crystal, space group, method, remark, result
KTlSiSe3, No. 12, r2SCAN+rVV10, -, selenium 4p occupation number per atom 4.6; centroid of the occupied Se 4p PDOS (E_VBM = 0) -1.99 eV
YRh4Ge6, No. 121, r²SCAN, "metallic, and in good metals electrons carry most of the heat", Wiedemann–Franz electronic thermal conductivity at 300 K 11 W/(m·K); bulk/shear modulus ratio 2.32; longitudinal sound velocity 5.35 km s⁻¹; S-wave velocity VS 2.80 km s⁻¹; average sound velocity 3.13 km s⁻¹; Debye temp. 359 K; κ_min 0.91 W/(m·K)